1. amorphous InGaZnO4 (cooled at 3 K/ps), O atom (neighbours Ga at 1.83 Å (which has 4 O), Ga at 1.87 Å (5 O), In at 2.22 Å (5 O); 3.32 Å from the defect) at an O vacancy (charge 0; the missing O was bonded to 2 In and 1 Zn; nearest metals In at 1.8 Å, In at 1.9 Å, Zn at 2.0 Å, Ga at 3.0 Å and Zn at 3.4 Å), 1 eV broadening, energy scale calibrated to ZnO's measured peak: LAK with a full core hole on r2SCAN geometries (remark: such values missed their lab check; a learned potential made the glass) E_onset (O K-edge, σ = 0.25 Mb) 531.76 eV, E_centroid (O K-edge XAS, 528–548 eV) 539.07 eV, O K-edge XANES peak energy (peak 1 of 3) 535.3 eV, O K-edge absorption peak energy (2nd of 3 peaks) 538.4 eV, O K-edge absorption peak energy (3rd of 3 peaks) 545.7 eV